Calculated properties

DFT (LDA) gives hexagonal BaSi2 (P6/mmm) an electronic density of states near the Fermi level (within about 0.2 eV) of 0.571 states/eV per atom and an avg. Fermi velocity vF of 5.671 10⁵ m/s.
PBEsol+D3(BJ) predicts that germanium at the aluminum position (Ge_Al) in delafossite AlCuO2 (R-3m) (1 in 7) (remark: doubtful: it includes the strain energy of another functional's geometry) has an energy of substitution of 5.30 eV.
DFT-PBE predicts that the (001) surface of CaAg (Cmcm) (7.0 Å film) has a surface energy γ of 0.64 J/m2.
DFT-PBE predicts that the tetragonal InYN2 (110) surface (P4/mmm) (4.8 Å film) (remark: doubtful: it includes the strain energy of another functional's geometry) has a surface energy γ of 0.72 J/m2.